Computed values

| crystal | symmetry | case | method | remark | result |
|---|---|---|---|---|---|
| H-terminated Si(100)-(2×1) with one H per dimer atom | - | reaction Si-H* + Sb(OEt)3 → Si-Sb(OEt)2* + EtOH (ligand exchange on a hydrogen-ended surface), 1.18 nm² surface cell | r2SCAN+rVV10 | not checked against measurements; includes a rearrangement after desorption | overall barrier (largest rise from any state to a later one, desorption included) 0.91 eV |
| thermal ALD of Ru on Ru(10-15) from Ru(Me-amd)2(CO)2, then O2, then H2 | - | doses: 10 Pa for 2 s then 100 Pa for 10 s then 100 Pa for 10 s, with 5 s purges, Me-amd: N,N'-dimethylacetamidinate | a mean-field microkinetic model on optB88-vdW//rev-vdW-DF2 (worse than guessing on published processes) | this model missed its lab check; every site acts as a step edge in the model; the precursor already loosens a ligand as it lands; the model has no sink for the precursor's carbon, so any that stays limits growth; the window has gaps | lowest temperature of the ALD window (scanned from 50 to 400 °C) 50 °C |
| gas-phase protolysis TaH3Cp2 + CH3C(O)OH → TaH3(CH3C(O)O)Cp + CpH | - | - | ωB97M-V//ωB97X-D3(BJ) | this method missed its lab check on transition metals' reaction enthalpies | reaction enthalpy at 298 K 69.7 kJ/mol; Gibbs energy of reaction at 100 °C and 1 bar 58.1 kJ/mol; Gibbs energy of reaction at 200 °C and 1 bar 55.5 kJ/mol; Gibbs energy of reaction at 300 °C and 1 bar 52.9 kJ/mol; Gibbs energy of reaction at 400 °C and 1 bar 50.5 kJ/mol |
| cleavage of the Ge–Ge bond in the Ge cluster model Ge(GeH3)(OH)F-GeH3 by aqueous HF2⁻ | - | 3 additional explicit H₂O, etchant at 1 mol L⁻¹, associative reaction path | ωB97M-V/C-PCM//B3LYP-D4 | this method missed its lab check; the change with temperature is unreliable; ωB97M-V's barriers for Ge and SiGe are far above those from measured etch rates | log10 of the Eyring rate per bond in s⁻¹ (80 °C, 1 mol/L of etchant) -7.7 |
| HfO2 on Si(110) with an interfacial SiO2 layer | - | O atom (bonded to 1 Si at 1.69 Å and 2 Hf at 2.17 to 2.24 Å; 2.1 Å from the defect's centre; 0.3 Å into the amorphous SiO2 from the SiO2/HfO2 interface nearest the channel's upper face) at an O vacancy (charge +2; 1.5 Å into the amorphous HfO2 from the SiO2/HfO2 interface nearest the channel's upper face) in a stack | HSE | one small model of the interface | intrinsic-atomic-orbital (IAO) charge of O (ground state) -0.87 e |
| polar Pca2_1 ZrO2(001) slab between the (110) faces of two molybdenum electrodes shorted together | - | 8 cation planes thick, bcc Mo strained to fit the film, abrupt single-domain model, polarization counted from cubic fluorite, with 1/2 F added for each outermost cation at its top interface, polarized away from the top interface | LDA on r2SCAN+rVV10 geometries | not checked against measurements; includes any change in the interface's reconstruction | energy change from the stoichiometric interface (relative to F2 at 0 K, uncorrected) -4.12 eV per F added |
| cubic yttrium(III) oxide | Ia-3, #206 | Si–N defect pair (Si_Y–N_O), charge +3, spin 1/2, on the Y site with 6 O at a mean 2.28 Å, about C1 symmetry, nucleus: O with 4 Y at 2.22 to 2.35 Å, 3.12 Å from the atom with the most spin | PBEsol on HSE06 geometries | - | isotropic ¹⁷O hyperfine coupling a -1.48 MHz; axial ¹⁷O hyperfine coupling b (A∥ = a + 2b) -1.71 MHz; quadrupole coupling eQVzz/h of ¹⁷O 0.56 MHz; net spin on the atom (in its Voronoi cell) 0.009 electrons |
| gas-phase reaction [GaH2Me]2 → 2 GaH2Me | - | - | a collision-limit estimate on ωB97M(2)//PBE0-D3(BJ) | not checked against measurements | log10 of an upper bound on the high-pressure rate constant in s⁻¹ (200 °C) 7.4; log10 of an upper bound on the high-pressure rate constant in s⁻¹ (300 °C) 9.3; log10 of an upper bound on the high-pressure rate constant in s⁻¹ (400 °C) 10.6 |
| zircon-type hafnium orthosilicate | - | vacancy–Si defect pair (V_O–Si_Hf), charge -1, spin 1/2, about C1 symmetry, nucleus: O with 2 Si at 1.66 to 1.74 Å and 1 Hf at 2.30 Å, 1.74 Å from the atom with the most spin | r2SCAN on HSE06 geometries | - | quadrupole coupling eQVzz/h of ¹⁷O -4.93 MHz; net spin on the atom (in its Voronoi cell) 0.041 electrons |
| Cl interstitial in amorphous In-Zn-O (In:Zn = 2:1) | - | mean value over the sites | DD-PBE0 + transition-state theory with r2SCAN prefactors | a learned potential made the glass; not checked against measurements; a lower hop is often missed; one hop doesn't show how mobile it is | log10 of the lowest-barrier hop's rate per second (charge -1, Cl moves to another place, at 100 °C) -5.9; log10 of the lowest-barrier hop's rate per second (charge -1, Cl moves to another place, at 250 °C) -0.6; log10 of the lowest-barrier hop's rate per second (charge -1, Cl moves to another place, at 400 °C) 2.4 |
| wurtzite GaN | P63mc | In on Ga's site next to Mn on Ga's site, charge 0, spin 2, about Cs symmetry, nucleus: N with 3 Ga at 1.94 Å and 1 Mn at 2.03 Å, 2.03 Å from the atom with the most spin | HSE | - | isotropic ¹⁴N hyperfine coupling a 3.55 MHz; axial ¹⁴N hyperfine coupling b (A∥ = a + 2b) 0.70 MHz; quadrupole coupling eQVzz/h of ¹⁴N -1.23 MHz; field-gradient asymmetry η 0.27; net spin on the atom (in its Voronoi cell) 0.068 electrons; net s spin on the atom (in its PAW sphere) 0.005 electrons |
| the gas-phase dissociative electron attachment e⁻ + CoCp(NH3) → CoCp⁻ + NH3 | - | - | CCSD(T)//ωB97X-D3(BJ) | not checked against measurements; some of this molecule's thresholds have a large triples correction; a structure keeps a stray imaginary mode | thermochemical threshold energy at 0 K 0.63 eV |
| beta-Ga2O3 | C2/m | Ge on Ga's site next to N on O's site, in its lowest form at each charge | HSE | the supercell may bias an open shell's anisotropy; its two charges lie on unlike sites or axes; not checked against measurements | transition level above the valence band top at a hydrostatic volume change of -1.5% (+1/0) 1.770 eV; transition level above the valence band top at a hydrostatic volume change of +1.5% (+1/0) 1.772 eV; transition level above the valence band top at -2% biaxial strain in the (001) plane (+1/0) 1.727 eV; transition level above the valence band top at +2% biaxial strain in the (001) plane (+1/0) 1.740 eV; transition level above the valence band top at -1% strain under uniaxial stress along [100] (+1/0) 1.781 eV; transition level above the valence band top at +1% strain under uniaxial stress along [100] (+1/0) 1.760 eV |
| amorphous oxide with a metal composition of In:Ga:Zn = 1:1:4 | - | O atom (bonded to 1 In, 1 Ga and 2 Zn; 3.25 Å from the defect) at an O vacancy (charge +2; the missing O was bonded to 1 In, 1 Ga and 2 Zn; nearest metals Zn at 2.1 Å, Zn at 2.3 Å, Ga at 2.3 Å, In at 2.6 Å and Ga at 2.9 Å) | r²SCAN | not checked against measurements; a learned potential made the glass; without the cell's charged background, about 0.2 eV higher per unit of positive charge; with the core hole its sign may differ | initial-state O 1s binding-energy shift (relative to its element's mean in the defect-free film) 0.56 eV; initial-state O 1s binding-energy shift (relative to the same atom without the defect) 0.28 eV |
| alpha-quartz SiO2 | P3221 | Al on Si's site next to interstitial H, in its lowest form at each charge | DD-r2SCAN | not checked against measurements | relaxation volume (charge +1, Fermi level at the valence band top) 8.9 Å³; relaxation volume (charge +1, Fermi level at the conduction band bottom) 29.6 Å³ |
| HfO2(-111) (monoclinic, fluorinated surface, 18.3 F/nm²) | - | reaction Hf(HCOO)* + 3 F* → Hf vacancy + HfF3(HCOO)(g) at a top Hf atom (originally bonded to 6 F; already out on the surface, 6.3 Å from its lattice site), rebuilt surface, 1.31 nm² simulation cell | ωB97M-V//r2SCAN+rVV10 | not checked against measurements; includes a rearrangement of the surface; the surface has many rebuilt forms, and lower ones may exist; the surface is metastable, as it has a lower form | desorption energy of the etch product 3.19 eV |
| gas-phase reaction BBr2I + HI → BBrI2 + HBr | - | - | PW6B95-D3(BJ)//ωB97X-D3(BJ) | the same calculation in ωB97M-V missed its lab check on activation energies | activation enthalpy at 298 K (from separated reactants, singlet path) 83.2 kJ/mol |
| amorphous oxide with a metal composition of In:Ga:Zn = 10:1:1 | - | In atom (bonded to 6 O; 3.50 Å from the defect) at an O vacancy (charge +2; the missing O was bonded to 4 In; nearest metals In at 2.2 Å, In at 2.4 Å, In at 2.7 Å, In at 2.8 Å and In at 3.5 Å) | LAK on r2SCAN geometries | such values missed their lab check, which had only other elements; a learned potential made the glass | quadrupole coupling C_Q of ¹¹⁵In 183 MHz |
| isolated Pt atom adsorbed on 1L-WSe2 at +3% biaxial strain | - | - | GGA-PBEsol | the same calculation in r2SCAN+rVV10 missed its lab check on metal adatoms | adsorption energy from the free atom (negative if bound) -3.444 eV |
| N on Si's site with added H near the interface of nitrided SiO2 on Si(001) | - | 2.6 Å into the Si from interface 1 | r²SCAN | one site in one model; includes a wider rearrangement of the stack; the passivant doesn't stay bonded at the defect; not checked against measurements | passivation reaction energy (negative if exothermic) exchanging atoms with H2 molecules (Fermi level at mid-gap of Si) -1.25 eV |
| zinc-blende GaP | F-43m | Zn on Ga's site next to Zn on Ga's site, charge -1, spin 1/2, about C2v symmetry, nucleus: P with 3 Ga at 2.34 to 2.36 Å and 1 Zn at 2.39 Å, 3.82 Å from the atom with the most spin, mean of 2 alike | PBEsol on HSE06 geometries | probably depends on the cell's size; the isotropic part lacks core polarization; in a test radical the isotropic part was over 25% off the all-electron value | isotropic ³¹P hyperfine coupling a 39.9 MHz; axial ³¹P hyperfine coupling b (A∥ = a + 2b) 26.6 MHz |
| C | Fd-3m | Mg on C's site next to interstitial C, charge -1, spin 1/2, about Cs symmetry, nucleus: C with 4 C at 1.41 to 1.60 Å and 1 Mg at 2.31 Å, 1.41 Å from the atom with the most spin | r2SCAN on HSE06 geometries | in a test radical the isotropic part was over 25% off the all-electron value | isotropic ¹³C hyperfine coupling a -28.9 MHz; axial ¹³C hyperfine coupling b (A∥ = a + 2b) -0.89 MHz |
| monoclinic zirconium oxide | - | O–Si defect pair (O_i–Si_Zr), charge +1, at a 3-fold site of O, C1 symmetry, local vibrational mode: the only one, mainly a stretch of O-O | r²SCAN | its lab check passed, but had no case like this | harmonic wavenumber 1068 cm-1; harmonic wavenumber (¹⁸O in place of ¹⁶O at the defect's O) 1039 cm-1; harmonic wavenumber (¹⁸O in place of ¹⁶O at an O 1.35 Å from the defect's O) 1039 cm-1 |
| Al diffusion along the Σ13 (431)[-111] symmetric tilt grain boundary in fcc Cu | - | - | RPBE | the same calculation in r2SCAN missed its lab check; may depend on the cell's width | migration barrier of the Al interstitial or interstitialcy (along [-111]) 1.25 eV; migration barrier of the Al interstitial or interstitialcy (along [2-57]) 1.25 eV |